Relaxed structures from a DFT study of Bi at the coincidence interface of Mo(110) with bcc Ta(110)

They can include metastable forms and reference structures, such as a clean host or a free molecule. Learned potentials proposed many of the starting structures, and made any amorphous part.

A periodic cell (BiMo54Ta32), relaxed in r2SCAN with the first 17 atoms held:
87
Lattice="8.1857 0 0 -2.7286 7.7175 0 -0.6268 1.2572 22.9193" pbc="T T T"
Ta 3.364 1.287 19.558
Ta 6.138 2.074 19.581
Ta 0.764 3.126 19.567
Ta 3.575 4.18 19.581
Ta -1.836 4.964 19.558
Ta 0.819 6.128 19.581
Ta 3.491 6.987 19.611
Ta -2.021 7.843 19.581
Mo 5.173 5.881 21.932
Mo 1.683 8.348 21.932
Mo 3.439 3.192 22.01
Mo 6.141 3.328 22.01
Mo -0.281 5.822 22.01
Mo 2.494 5.797 21.977
Mo -1.053 8.415 22.01
Mo 4.36 8.436 21.977
Mo 0.693 3.268 22.154
Mo 0.416 0.715 1.304
Mo 3.182 0.689 1.294
Mo 5.889 0.714 1.296
Mo -0.534 3.319 1.296
Mo 2.233 3.289 1.297
Mo 4.953 3.296 1.31
Mo 1.333 5.85 1.305
Mo -1.413 5.872 1.305
Mo 4.054 5.862 1.283
Mo 1.328 2 3.509
Mo 4.053 2.004 3.5
Mo 6.78 2.001 3.512
Mo 0.418 4.575 3.51
Mo 3.145 4.575 3.518
Mo 5.867 4.578 3.512
Mo -0.496 7.144 3.506
Mo 2.236 7.145 3.513
Mo 4.96 7.148 3.517
Mo 0.409 0.721 5.73
Mo 3.146 0.718 5.737
Mo -0.494 3.282 5.728
Mo 4.959 3.283 5.736
Mo -1.405 5.859 5.732
Mo 1.332 5.859 5.729
Mo 4.045 5.86 5.728
Mo 5.873 0.711 5.75
Mo 2.229 3.291 5.752
Mo 1.331 2.004 7.949
Mo 5.843 4.537 7.906
Mo -0.472 7.177 7.897
Mo 4.05 1.998 7.966
Mo 6.772 1.994 7.956
Mo 0.415 4.571 7.97
Mo 3.137 4.563 7.96
Mo 4.958 7.147 7.972
Mo 2.233 7.153 7.951
Mo 3.151 0.726 10.194
Mo 5.866 0.721 10.193
Mo 0.399 0.773 10.174
Mo -0.452 3.208 10.175
Mo 2.24 3.285 10.193
Mo 4.956 3.283 10.211
Mo 1.382 5.866 10.176
Mo 3.962 5.874 10.175
Bi -1.409 5.853 10.262
Ta 6.898 1.925 12.515
Ta 4.117 2.092 12.498
Mo 5.762 4.426 12.528
Ta 0.287 4.568 12.509
Ta 3.028 4.658 12.52
Ta 5.003 7.029 12.496
Ta 1.422 2.022 12.566
Ta 2.223 7.249 12.563
Ta -0.456 7.195 12.676
Ta 3.414 1.108 15.016
Ta 0.71 3.175 15.038
Ta -1.853 5.188 14.967
Ta 0.907 5.993 14.985
Ta 3.569 6.939 15.024
Ta -2.042 8.053 14.984
Ta 6.067 2.191 15.057
Ta 3.59 3.974 15.062
Ta 7.554 1.192 17.297
Ta 2.09 2.164 17.308
Ta 4.86 3.117 17.279
Ta -0.578 4.093 17.279
Ta 2.16 5.057 17.303
Ta 4.891 6.022 17.28
Ta -0.592 6.985 17.29
Ta 2.121 7.928 17.294

A periodic cell (BiMo54Ta32), relaxed in r2SCAN with the first 17 atoms held:
87
Lattice="8.1857 0 0 -2.7286 7.7175 0 -0.6268 1.2572 22.9193" pbc="T T T"
Ta 3.364 1.287 19.558
Ta 6.138 2.074 19.581
Ta 0.764 3.126 19.567
Ta 3.575 4.18 19.581
Ta -1.836 4.964 19.558
Ta 0.819 6.128 19.581
Ta 3.491 6.987 19.611
Ta -2.021 7.843 19.581
Mo 5.173 5.881 21.932
Mo 1.683 8.348 21.932
Mo 3.439 3.192 22.01
Mo 6.141 3.328 22.01
Mo -0.281 5.822 22.01
Mo 2.494 5.797 21.977
Mo -1.053 8.415 22.01
Mo 4.36 8.436 21.977
Mo 0.693 3.268 22.154
Mo 0.414 0.717 1.304
Mo 3.182 0.689 1.291
Mo 5.887 0.714 1.302
Mo -0.532 3.317 1.287
Mo 2.234 3.288 1.303
Mo 4.952 3.296 1.311
Mo 1.333 5.849 1.304
Mo -1.414 5.872 1.306
Mo 4.053 5.863 1.276
Mo 1.323 2.002 3.508
Mo 4.052 2.001 3.507
Mo 6.779 1.999 3.512
Mo 0.414 4.577 3.51
Mo 3.144 4.572 3.517
Mo 5.866 4.576 3.504
Mo -0.496 7.145 3.504
Mo 2.24 7.141 3.512
Mo 4.964 7.145 3.517
Mo 0.405 0.713 5.729
Mo 3.143 0.711 5.733
Mo 5.876 0.71 5.726
Mo 2.229 3.292 5.727
Mo 4.962 3.288 5.735
Mo -1.407 5.854 5.735
Mo 1.327 5.851 5.728
Mo 4.049 5.86 5.75
Mo -0.496 3.284 5.75
Mo 4.072 2.027 7.897
Mo 0.403 4.568 7.947
Mo -0.517 7.114 7.895
Mo 4.961 7.134 7.949
Mo 1.319 1.998 7.971
Mo 6.781 2.004 7.955
Mo 3.146 4.572 7.955
Mo 5.869 4.571 7.97
Mo 2.235 7.139 7.972
Mo 0.342 0.693 10.173
Mo 5.952 0.694 10.181
Mo -0.505 3.277 10.185
Mo 4.966 3.293 10.206
Mo 2.187 3.356 10.182
Mo -1.418 5.84 10.182
Mo 1.328 5.783 10.175
Mo 4.045 5.846 10.185
Bi 3.141 0.711 10.274
Ta 6.917 1.931 12.523
Ta 1.41 1.97 12.537
Ta 0.269 4.518 12.532
Mo 5.792 4.463 12.452
Ta 3.033 4.677 12.527
Ta 4.966 6.991 12.52
Ta 2.18 7.219 12.532
Ta 4.153 2.142 12.589
Ta -0.558 7.048 12.675
Ta 3.409 1.097 15.021
Ta 0.732 3.155 15.038
Ta -1.863 5.17 14.957
Ta 0.896 5.985 14.983
Ta 3.541 6.952 15.025
Ta -2.048 8.04 14.983
Ta 6.083 2.189 15.069
Ta 3.587 3.99 15.073
Ta 7.558 1.195 17.299
Ta 2.095 2.16 17.308
Ta 4.861 3.119 17.283
Ta -0.574 4.09 17.278
Ta 2.163 5.061 17.305
Ta 4.887 6.027 17.277
Ta -0.596 6.979 17.288
Ta 2.115 7.932 17.296

A periodic cell (BiMo54Ta32), relaxed in r2SCAN with the first 17 atoms held:
87
Lattice="8.1857 0 0 -2.7286 7.7175 0 -0.6268 1.2572 22.9193" pbc="T T T"
Ta 3.364 1.287 19.558
Ta 6.138 2.074 19.581
Ta 0.764 3.126 19.567
Ta 3.575 4.18 19.581
Ta -1.836 4.964 19.558
Ta 0.819 6.128 19.581
Ta 3.491 6.987 19.611
Ta -2.021 7.843 19.581
Mo 5.173 5.881 21.932
Mo 1.683 8.348 21.932
Mo 3.439 3.192 22.01
Mo 6.141 3.328 22.01
Mo -0.281 5.822 22.01
Mo 2.494 5.797 21.977
Mo -1.053 8.415 22.01
Mo 4.36 8.436 21.977
Mo 0.693 3.268 22.154
Mo 0.419 0.716 1.297
Mo 3.184 0.689 1.291
Mo 5.889 0.716 1.302
Mo -0.533 3.319 1.296
Mo 2.236 3.289 1.303
Mo 4.951 3.298 1.304
Mo -1.412 5.873 1.306
Mo 1.335 5.851 1.304
Mo 4.058 5.863 1.282
Mo 1.326 2.004 3.508
Mo 4.058 2.003 3.509
Mo 6.784 2 3.501
Mo 0.419 4.579 3.508
Mo 3.147 4.575 3.515
Mo 5.87 4.577 3.513
Mo -0.496 7.148 3.505
Mo 2.239 7.144 3.51
Mo 4.962 7.149 3.517
Mo 3.142 0.721 5.732
Mo 5.874 0.72 5.735
Mo -0.498 3.286 5.734
Mo 2.237 3.283 5.727
Mo 4.963 3.29 5.746
Mo -1.409 5.864 5.729
Mo 1.327 5.861 5.727
Mo 4.061 5.861 5.725
Mo 0.417 0.713 5.752
Mo 1.316 1.998 7.948
Mo 4.055 2.003 7.946
Mo 0.387 4.54 7.899
Mo 2.262 7.181 7.901
Mo 6.781 2.002 7.974
Mo 3.148 4.57 7.968
Mo 5.869 4.571 7.953
Mo -0.491 7.148 7.964
Mo 4.969 7.155 7.95
Mo 0.418 0.707 10.188
Mo 5.878 0.72 10.191
Mo 3.109 0.794 10.175
Mo 2.251 3.217 10.174
Mo -0.496 3.28 10.187
Mo 4.972 3.292 10.202
Mo -1.493 5.859 10.175
Mo 4.114 5.864 10.166
Bi 1.303 5.871 10.268
Ta 6.903 1.925 12.497
Ta 4.106 2.135 12.5
Mo 5.744 4.471 12.48
Ta 3.025 4.677 12.481
Ta 5.001 7.029 12.529
Ta 1.406 1.978 12.574
Ta 0.202 4.504 12.605
Ta -0.509 7.136 12.578
Ta 2.225 7.322 12.635
Ta 3.411 1.086 14.99
Ta 6.07 2.202 15.042
Ta 3.588 3.976 15.03
Ta -1.856 5.193 14.952
Ta 0.912 5.975 15.007
Ta -2.039 8.047 14.988
Ta 0.732 3.151 15.078
Ta 3.565 6.939 15.054
Ta 7.55 1.197 17.297
Ta 2.096 2.153 17.305
Ta 4.858 3.117 17.272
Ta -0.578 4.093 17.286
Ta 2.167 5.053 17.308
Ta 4.89 6.023 17.281
Ta -0.591 6.978 17.291
Ta 2.11 7.93 17.296

A periodic cell (BiMo54Ta32), relaxed in r2SCAN with the first 17 atoms held:
87
Lattice="8.1857 0 0 -2.7286 7.7175 0 -0.6268 1.2572 22.9193" pbc="T T T"
Ta 3.364 1.287 19.558
Ta 6.138 2.074 19.581
Ta 0.764 3.126 19.567
Ta 3.575 4.18 19.581
Ta -1.836 4.964 19.558
Ta 0.819 6.128 19.581
Ta 3.491 6.987 19.611
Ta -2.021 7.843 19.581
Mo 5.173 5.881 21.932
Mo 1.683 8.348 21.932
Mo 3.439 3.192 22.01
Mo 6.141 3.328 22.01
Mo -0.281 5.822 22.01
Mo 2.494 5.797 21.977
Mo -1.053 8.415 22.01
Mo 4.36 8.436 21.977
Mo 0.693 3.268 22.154
Mo 0.417 0.717 1.304
Mo 3.183 0.69 1.292
Mo 5.889 0.715 1.302
Mo -0.534 3.32 1.296
Mo 2.237 3.29 1.303
Mo 4.957 3.295 1.304
Mo -1.411 5.873 1.305
Mo 1.331 5.852 1.298
Mo 4.056 5.862 1.281
Mo 1.327 2.001 3.506
Mo 4.053 2.007 3.509
Mo 6.782 2.002 3.51
Mo 0.421 4.577 3.51
Mo 3.145 4.576 3.506
Mo 5.866 4.581 3.514
Mo -0.491 7.145 3.506
Mo 2.242 7.144 3.512
Mo 4.965 7.149 3.515
Mo 0.416 0.717 5.729
Mo 3.153 0.713 5.732
Mo 5.866 0.716 5.727
Mo -0.497 3.297 5.726
Mo 2.239 3.294 5.735
Mo 4.965 3.287 5.747
Mo -1.397 5.856 5.729
Mo 4.054 5.858 5.734
Mo 1.325 5.864 5.751
Mo 1.35 2.038 7.901
Mo 4.056 2.002 7.947
Mo 0.422 4.581 7.947
Mo 2.237 7.136 7.949
Mo 4.942 7.111 7.901
Mo 6.777 2.004 7.968
Mo 3.145 4.572 7.975
Mo 5.869 4.572 7.951
Mo -0.489 7.15 7.963
Mo 3.234 0.71 10.176
Mo 5.805 0.709 10.173
Mo 2.239 3.296 10.193
Mo 4.964 3.301 10.202
Mo -0.51 3.351 10.166
Mo -1.37 5.778 10.175
Mo 1.319 5.859 10.191
Mo 4.046 5.857 10.187
Bi 0.439 0.703 10.265
Ta 6.92 1.925 12.474
Ta 4.164 2.093 12.5
Mo 5.813 4.422 12.477
Ta 0.29 4.563 12.543
Ta 3.031 4.661 12.503
Ta 1.494 2.045 12.64
Ta 4.977 6.927 12.593
Ta -0.49 7.125 12.58
Ta 2.191 7.216 12.57
Ta -1.85 5.191 14.949
Ta 3.405 1.094 14.991
Ta 6.081 2.195 15.025
Ta 3.603 3.979 15.047
Ta 0.902 5.991 14.99
Ta -2.062 8.052 15.007
Ta 0.722 3.171 15.07
Ta 3.536 6.958 15.064
Ta 7.551 1.199 17.302
Ta 2.096 2.156 17.307
Ta 4.862 3.118 17.272
Ta -0.577 4.094 17.281
Ta 2.167 5.054 17.305
Ta 4.894 6.022 17.287
Ta -0.598 6.982 17.29
Ta 2.109 7.933 17.293

A periodic cell (BiMo54Ta32), relaxed in r2SCAN with the first 17 atoms held:
87
Lattice="8.1857 0 0 -2.7286 7.7175 0 -0.6268 1.2572 22.9193" pbc="T T T"
Ta 3.364 1.287 19.558
Ta 6.138 2.074 19.581
Ta 0.764 3.126 19.567
Ta 3.575 4.18 19.581
Ta -1.836 4.964 19.558
Ta 0.819 6.128 19.581
Ta 3.491 6.987 19.611
Ta -2.021 7.843 19.581
Mo 5.173 5.881 21.932
Mo 1.683 8.348 21.932
Mo 3.439 3.192 22.01
Mo 6.141 3.328 22.01
Mo -0.281 5.822 22.01
Mo 2.494 5.797 21.977
Mo -1.053 8.415 22.01
Mo 4.36 8.436 21.977
Mo 0.693 3.268 22.154
Mo 0.417 0.723 1.304
Mo 3.184 0.697 1.293
Mo 5.887 0.725 1.297
Mo -0.533 3.327 1.294
Mo 2.237 3.296 1.302
Mo 4.955 3.304 1.311
Mo -1.409 5.878 1.3
Mo 1.336 5.858 1.303
Mo 4.057 5.87 1.28
Mo 1.331 2.016 3.505
Mo 4.06 2.017 3.508
Mo 6.789 2.013 3.511
Mo 0.419 4.592 3.509
Mo 3.146 4.588 3.514
Mo 5.867 4.593 3.512
Mo -0.494 7.161 3.506
Mo 2.244 7.157 3.512
Mo 4.967 7.162 3.508
Mo 0.415 0.731 5.735
Mo 3.153 0.728 5.731
Mo 5.874 0.736 5.748
Mo -0.498 3.311 5.726
Mo 2.239 3.31 5.727
Mo 4.975 3.305 5.726
Mo 1.329 5.887 5.725
Mo 4.061 5.885 5.734
Mo -1.394 5.88 5.751
Mo 1.304 1.994 7.903
Mo 3.176 4.635 7.902
Mo -0.493 7.169 7.94
Mo 4.059 2.019 7.961
Mo 6.784 2.016 7.951
Mo 0.417 4.604 7.97
Mo 5.88 4.612 7.95
Mo 2.246 7.175 7.951
Mo 4.971 7.172 7.967
Mo 0.431 0.72 10.196
Mo 3.183 0.674 10.174
Mo 5.894 0.735 10.192
Mo -0.563 3.321 10.17
Mo 5.057 3.321 10.178
Mo -1.413 5.899 10.183
Mo 4.047 5.902 10.196
Mo 1.275 5.971 10.184
Bi 2.236 3.323 10.258
Ta 6.888 1.978 12.496
Ta 4.106 2.144 12.483
Mo 5.8 4.516 12.457
Ta 0.294 4.583 12.512
Ta 5.006 7.064 12.511
Ta 3.073 4.787 12.609
Ta -0.497 7.14 12.61
Ta 2.204 7.314 12.584
Ta 1.393 1.958 12.65
Ta -1.843 5.163 14.939
Ta 3.402 1.079 14.99
Ta 6.055 2.14 15.044
Ta 0.909 5.97 14.983
Ta 3.563 6.892 15.038
Ta -2.054 8.026 15.018
Ta 0.697 3.153 15.057
Ta 3.578 3.939 15.08
Ta 7.545 1.182 17.303
Ta 2.088 2.144 17.309
Ta 4.865 3.1 17.284
Ta -0.581 4.081 17.279
Ta 2.16 5.047 17.309
Ta 4.893 6.004 17.277
Ta -0.596 6.968 17.29
Ta 2.111 7.919 17.295

A periodic cell (BiMo54Ta32), relaxed in r2SCAN with the first 17 atoms held:
87
Lattice="8.1857 0 0 -2.7286 7.7175 0 -0.6268 1.2572 22.9193" pbc="T T T"
Ta 3.364 1.287 19.558
Ta 6.138 2.074 19.581
Ta 0.764 3.126 19.567
Ta 3.575 4.18 19.581
Ta -1.836 4.964 19.558
Ta 0.819 6.128 19.581
Ta 3.491 6.987 19.611
Ta -2.021 7.843 19.581
Mo 5.173 5.881 21.932
Mo 1.683 8.348 21.932
Mo 3.439 3.192 22.01
Mo 6.141 3.328 22.01
Mo -0.281 5.822 22.01
Mo 2.494 5.797 21.977
Mo -1.053 8.415 22.01
Mo 4.36 8.436 21.977
Mo 0.693 3.268 22.154
Mo 0.418 0.719 1.304
Mo 3.186 0.689 1.292
Mo 5.891 0.716 1.305
Mo -0.534 3.322 1.296
Mo 2.236 3.287 1.303
Mo 4.953 3.299 1.313
Mo 1.338 5.85 1.307
Mo -1.413 5.875 1.308
Mo 4.057 5.864 1.272
Mo 1.33 2.003 3.498
Mo 4.063 2.005 3.504
Mo 6.78 2.002 3.506
Mo 0.416 4.584 3.504
Mo 3.15 4.583 3.516
Mo 5.871 4.577 3.525
Mo -0.489 7.142 3.5
Mo 2.24 7.149 3.525
Mo 4.963 7.145 3.518
Mo 0.386 0.672 5.677
Mo 5.87 0.708 5.74
Mo -0.501 3.298 5.746
Mo 2.267 3.334 5.675
Mo 4.97 3.296 5.738
Mo -1.407 5.857 5.741
Mo 1.336 5.869 5.738
Mo 3.157 0.71 5.751
Mo 4.056 5.862 5.751
Bi 1.326 2.007 7.987
Mo 4.133 1.996 7.981
Mo 6.703 2.004 7.989
Mo 3.158 4.588 7.998
Mo 5.866 4.585 7.999
Mo 0.388 4.655 7.985
Mo -0.461 7.08 7.973
Mo 2.247 7.141 7.991
Mo 4.958 7.131 7.992
Mo 3.143 0.717 10.215
Mo 5.874 0.703 10.225
Mo -0.473 3.273 10.211
Mo 4.973 3.299 10.239
Mo -1.409 5.85 10.221
Mo 1.307 5.878 10.226
Mo 4.04 5.866 10.218
Mo 0.413 0.651 10.274
Mo 2.258 3.329 10.283
Mo 5.809 4.463 12.448
Ta 6.903 1.931 12.513
Ta 4.126 2.09 12.505
Ta 0.287 4.554 12.535
Ta 3.047 4.663 12.538
Ta 4.99 7.013 12.536
Ta 2.196 7.23 12.548
Ta 1.422 1.989 12.581
Ta -0.5 7.128 12.61
Ta 3.406 1.09 14.998
Ta -1.852 5.184 14.952
Ta 0.908 5.983 14.991
Ta 3.551 6.935 15.041
Ta -2.054 8.048 14.992
Ta 6.072 2.178 15.056
Ta 0.714 3.166 15.054
Ta 3.588 3.969 15.071
Ta 7.551 1.194 17.299
Ta 2.094 2.159 17.305
Ta 4.863 3.115 17.28
Ta -0.577 4.093 17.278
Ta 2.164 5.055 17.306
Ta 4.893 6.019 17.278
Ta -0.596 6.979 17.286
Ta 2.114 7.929 17.291

A periodic cell (BiMo54Ta32), relaxed in r2SCAN with the first 17 atoms held:
87
Lattice="8.1857 0 0 -2.7286 7.7175 0 -0.6268 1.2572 22.9193" pbc="T T T"
Ta 3.364 1.287 19.558
Ta 6.138 2.074 19.581
Ta 0.764 3.126 19.567
Ta 3.575 4.18 19.581
Ta -1.836 4.964 19.558
Ta 0.819 6.128 19.581
Ta 3.491 6.987 19.611
Ta -2.021 7.843 19.581
Mo 5.173 5.881 21.932
Mo 1.683 8.348 21.932
Mo 3.439 3.192 22.01
Mo 6.141 3.328 22.01
Mo -0.281 5.822 22.01
Mo 2.494 5.797 21.977
Mo -1.053 8.415 22.01
Mo 4.36 8.436 21.977
Mo 0.693 3.268 22.154
Mo 0.436 0.744 1.306
Mo 3.203 0.719 1.29
Mo 5.909 0.746 1.302
Mo -0.514 3.348 1.291
Mo 2.255 3.316 1.301
Mo 4.972 3.326 1.307
Mo -1.39 5.901 1.306
Mo 1.357 5.878 1.303
Mo 4.078 5.891 1.276
Mo 1.358 2.049 3.499
Mo 6.814 2.048 3.509
Mo 4.088 2.051 3.504
Mo 0.452 4.623 3.507
Mo 3.178 4.622 3.513
Mo 5.901 4.626 3.508
Mo -0.46 7.193 3.503
Mo 2.274 7.19 3.502
Mo 4.997 7.195 3.517
Mo 0.465 0.783 5.734
Mo 3.195 0.785 5.726
Mo 5.921 0.787 5.735
Mo -0.442 3.356 5.731
Mo 2.286 3.358 5.736
Mo 5.012 3.358 5.732
Mo -1.353 5.93 5.734
Mo 1.375 5.931 5.733
Mo 4.099 5.934 5.73
Mo 4.108 2.078 7.938
Mo 6.847 2.079 7.945
Mo 0.487 4.658 7.945
Mo 3.196 4.66 7.948
Mo 5.935 4.664 7.927
Mo -0.424 7.244 7.933
Mo 5.019 7.243 7.948
Mo 1.385 2.088 7.967
Mo 2.297 7.23 7.968
Mo 5.008 3.35 10.079
Mo -1.293 6.013 10.07
Mo 0.504 0.822 10.177
Mo 3.226 0.831 10.191
Mo 5.945 0.837 10.177
Mo -0.38 3.381 10.164
Mo 2.324 3.396 10.177
Mo 1.395 5.979 10.178
Mo 4.103 5.997 10.166
Bi 5.929 4.668 12.293
Ta 7.028 2.112 12.533
Ta 4.232 2.249 12.542
Ta 0.509 4.648 12.468
Ta 3.155 4.838 12.54
Ta 5.003 7.271 12.463
Ta 1.541 2.088 12.557
Ta -0.439 7.222 12.558
Ta 2.247 7.378 12.556
Ta 3.376 1.056 14.969
Ta 0.594 3.113 15.038
Ta 6.252 5.051 15.012
Ta 0.831 5.969 14.983
Ta 3.549 6.8 15.028
Ta -2.043 7.969 14.986
Ta 6.045 1.961 15.091
Ta 3.409 3.877 15.098
Ta 7.542 1.137 17.3
Ta 2.064 2.124 17.305
Ta 4.839 3.084 17.312
Ta -0.62 4.054 17.294
Ta 2.116 5.025 17.305
Ta 4.872 5.963 17.294
Ta -0.626 6.941 17.293
Ta 2.092 7.895 17.292

A slab (BiMo54Ta32), relaxed in r2SCAN with the first 17 atoms held:
87
Lattice="8.1857 0 0 -2.7286 7.7175 0 0 0 35.09" pbc="T T F"
Ta 0.708 0.125 13.314
Ta 3.364 1.287 13.292
Ta 6.138 2.074 13.314
Ta 0.764 3.126 13.301
Ta 3.575 4.18 13.314
Ta 6.35 4.964 13.292
Ta 0.819 6.128 13.314
Ta 3.491 6.987 13.344
Mo 4.412 0.63 15.666
Mo 1.676 0.697 15.743
Mo 7.089 0.718 15.71
Mo 3.439 3.192 15.743
Mo 6.141 3.328 15.743
Mo -0.281 5.822 15.743
Mo 2.494 5.797 15.71
Mo 5.173 5.881 15.666
Mo 0.693 3.268 15.888
Bi 6.222 5.045 4.236
Ta 4.858 0.225 6.49
Ta 7.593 1.196 6.522
Ta 2.154 2.136 6.493
Ta 4.878 3.136 6.476
Ta -0.52 4.03 6.484
Ta 2.131 5.039 6.523
Ta 4.775 6.073 6.48
Ta -0.607 6.951 6.476
Ta 0.77 0.221 8.708
Ta 3.491 1.192 8.702
Ta 6.215 2.14 8.711
Ta 0.778 3.111 8.727
Ta 3.5 4.082 8.711
Ta 6.233 5.042 8.679
Ta 0.778 6.025 8.713
Ta 3.488 6.983 8.719
Ta 4.839 0.242 11.015
Ta 7.58 1.18 11.011
Ta 2.129 2.156 11.029
Ta 4.87 3.126 11.014
Ta -0.585 4.075 11.015
Ta 2.137 5.062 11.019
Ta 4.875 6.005 11.002
Ta -0.603 6.967 11.012
Mo 3.431 7.122 17.941
Mo -0.208 1.978 17.964
Mo 2.558 1.95 17.95
Mo 5.263 1.976 17.96
Mo -1.16 4.579 17.955
Mo 1.611 4.55 17.96
Mo 4.327 4.557 17.968
Mo -2.037 7.134 17.963
Mo 0.71 7.111 17.964
Mo 1.611 0.691 20.173
Mo 4.344 0.69 20.177
Mo 7.069 0.695 20.184
Mo 0.703 3.265 20.172
Mo 3.432 3.268 20.173
Mo 6.158 3.264 20.176
Mo -0.205 5.84 20.174
Mo 2.521 5.839 20.183
Mo 5.244 5.841 20.179
Mo -0.208 1.978 22.412
Mo 2.522 1.98 22.409
Mo 5.248 1.982 22.41
Mo -1.117 4.554 22.41
Mo 1.613 4.555 22.412
Mo 4.342 4.553 22.41
Mo -2.025 7.124 22.41
Mo 0.702 7.128 22.41
Mo 3.431 7.126 22.41
Mo 1.614 0.696 24.651
Mo 4.342 0.694 24.652
Mo 7.071 0.697 24.653
Mo 0.703 3.268 24.653
Mo 3.432 3.267 24.651
Mo 6.16 3.269 24.651
Mo -0.207 5.841 24.652
Mo 2.521 5.839 24.652
Mo 5.25 5.841 24.653
Mo -0.205 1.982 26.769
Mo 2.526 1.98 26.772
Mo 5.25 1.982 26.773
Mo -1.119 4.557 26.773
Mo 1.613 4.554 26.769
Mo 4.342 4.554 26.773
Mo -2.025 7.127 26.774
Mo 0.703 7.127 26.773
Mo 3.432 7.127 26.773

A slab (BiMo54Ta32), relaxed in r2SCAN with the first 17 atoms held:
87
Lattice="8.1857 0 0 -2.7286 7.7175 0 0 0 35.09" pbc="T T F"
Ta 0.708 0.125 13.314
Ta 3.364 1.287 13.292
Ta 6.138 2.074 13.314
Ta 0.764 3.126 13.301
Ta 3.575 4.18 13.314
Ta 6.35 4.964 13.292
Ta 0.819 6.128 13.314
Ta 3.491 6.987 13.344
Mo 4.412 0.63 15.666
Mo 1.676 0.697 15.743
Mo 7.089 0.718 15.71
Mo 3.439 3.192 15.743
Mo 6.141 3.328 15.743
Mo -0.281 5.822 15.743
Mo 2.494 5.797 15.71
Mo 5.173 5.881 15.666
Mo 0.693 3.268 15.888
Ta 4.87 0.215 6.508
Ta 7.595 1.195 6.509
Ta 2.14 2.146 6.512
Ta 4.862 3.117 6.508
Ta -0.603 4.087 6.508
Ta 2.13 5.037 6.511
Ta 4.852 6.017 6.505
Ta -0.597 6.976 6.507
Ta 0.761 0.216 8.708
Ta 3.49 1.193 8.712
Ta 6.221 2.143 8.707
Ta 0.769 3.117 8.717
Ta 3.501 4.09 8.711
Ta 6.233 5.042 8.707
Ta 0.776 6.018 8.709
Ta 3.498 6.975 8.706
Ta 4.849 0.234 11.01
Ta 7.581 1.181 11.013
Ta 2.121 2.161 11.03
Ta 4.866 3.118 11.015
Ta -0.585 4.075 11.019
Ta 2.135 5.059 11.021
Ta 4.873 6.005 11.006
Ta -0.598 6.973 11.014
Mo 2.553 1.941 17.949
Mo 3.424 7.114 17.942
Mo -0.214 1.97 17.964
Mo 5.258 1.967 17.96
Mo 1.605 4.542 17.961
Mo 4.321 4.547 17.967
Mo -1.166 4.57 17.955
Mo -2.043 7.126 17.962
Mo 0.703 7.101 17.964
Mo 1.6 0.675 20.172
Mo 4.332 0.678 20.178
Mo 7.059 0.679 20.183
Mo 0.695 3.249 20.174
Mo 3.423 3.255 20.172
Mo 6.148 3.251 20.176
Mo -0.217 5.826 20.174
Mo 2.513 5.825 20.183
Mo 5.234 5.827 20.178
Mo -0.228 1.962 22.407
Mo 2.509 1.96 22.42
Mo 5.242 1.958 22.406
Mo -1.131 4.535 22.411
Mo 1.594 4.54 22.407
Mo 4.33 4.535 22.412
Mo -2.04 7.103 22.412
Mo 0.694 7.103 22.405
Mo 3.418 7.106 22.411
Mo 1.607 0.684 24.617
Mo 3.408 3.232 24.617
Mo 4.339 0.662 24.653
Mo 7.062 0.676 24.656
Mo 6.138 3.244 24.655
Mo 0.674 3.255 24.654
Mo -0.225 5.826 24.656
Mo 2.507 5.808 24.656
Mo 5.234 5.818 24.655
Mo 2.509 1.955 26.734
Mo 5.25 1.947 26.776
Mo -0.239 1.968 26.773
Mo -1.148 4.541 26.845
Mo 1.583 4.542 26.774
Mo 4.284 4.469 26.785
Mo 0.699 7.088 26.778
Mo 3.427 7.093 26.846
Mo -2.002 7.164 26.785
Bi 5.232 5.817 29.049
